Computed values

r2SCAN with HSE06 band edges gives Co replacing Hf in HfAs2O7 in P21/c, No. 14 (in the growth limit that most favours this defect) (remark: further charges may be stable) a formation energy with Fermi level in mid gap of 1.79 eV.

G0W0@PBE gives Na2Ti3O7 in P21/m, No. 11 (r²SCAN-relaxed geometry) a calculated band gap of 5.05 eV. When Na2Ti3O7 (P21/m) is measured, the optical gap is 3.7 eV (pristine, undoped, UV-vis diffuse reflectance).

DFT (r2SCAN) gives Mg2Si5N8 in Cc, No. 9 a refractive indices for light polarised (at θ = 10° from z and φ = 0° from x) of 1.986 and a refractive indices for light polarised (at θ = 80° from z and φ = 180° from x) of 1.995.

hybrid DFT (HSE06) predicts that interstitial Cl in InP has a transition level above valence band (+1/-1) of 1.14 eV and a transition level below conduction band (+1/-1) of 0.28 eV.

r2SCAN + SOC predicts that Zr2RuPtSb2 in I-42d, No. 122 (remark: The undoped crystal's own electrons and holes change the coefficient by 10 μV/K or more up to 10¹⁸ per cm³ at 900 K, and the second set's often at heavier doping and lower temperature too. Those values hang on the gap, and on giving electrons and holes the same relaxation time. HSE06 gives these bands a gap of 1.59 eV) has a undoped Seebeck coefficient (600 K) of 185 μV/K.

DFT (r2SCAN) gives alpha-Na2IrO3 a field gradient Vzz (Ir) of -10.5 ×10²¹ V/m², a field gradient's asymmetry (Ir) of 0.09, a quadrupole coupling size (Ir) of 206 MHz and a highest NQR line (Ir) of 103 MHz.

r2SCAN + SOC predicts that C7H2Ag2O6 in C2/c, No. 15 has a undoped conductivity over relaxation time (third, 900 K) of 3.3e-05 ×10¹⁸ per Ω m s.

r2SCAN+rVV10 gives Pbam PbZrO3(001) on P4/nmm AgLaOS(001) an interface dipole of -0.17 eV.

r2SCAN+rVV10 predicts that GaSe on PdSe2 has an interface dipole of -0.112 eV.

DFT (r2SCAN) gives Ba2CuOsO6 in I4/mmm a Curie temperature of 179 K, a magnon bandwidth of 124 meV, a spin wave stiffness of 193 meV Å² and an exchange stiffness of 1.6 pJ/m.

DFT (r2SCAN) predicts that the 193Ir Mössbauer spectrum of Rh2IrPt in P4/mmm, No. 123 has a quadrupole splitting (Ir) of -0.32 mm/s, a field gradient Vzz (Ir) of -2.10 ×10²¹ V/m² and a field gradient's asymmetry (Ir) of 0.00.

DFT (r2SCAN) predicts that the 197Au Mössbauer spectrum of AuSbAs2 in C2/m has a quadrupole splitting (Au) of 1.58 mm/s, a field gradient Vzz (Au) of 13.9 ×10²¹ V/m² and a field gradient's asymmetry (Au) of 0.68.

DFT (r2SCAN) predicts that Ca2AuGe in P21/m, No. 11 has a field gradient Vzz (Au) of 39.2 ×10²¹ V/m², a field gradient's asymmetry (Au) of 0.83, a quadrupole coupling size (Au) of 518 MHz and a highest NQR line (Au) of 287 MHz.

DFT (r2SCAN) gives Li8OsO6 in P-1, No. 2 a field gradient Vzz (Os) of 24.9 ×10²¹ V/m², a field gradient's asymmetry (Os) of 0.45, a quadrupole coupling size (Os) of 517 MHz and a highest NQR line (Os) of 267 MHz.

r2SCAN with HSE06 band edges gives a Rb self-interstitial in RbDyO2 in R-3m, No. 166 (in the growth limit that most favours this defect) (remark: further charges may be stable) a formation energy with Fermi level in mid gap of 3.54 eV.

r2SCAN+U+rVV10 predicts that RbKFe2I8 in C2/m has a magnetic moment of 0.00 μB/atom.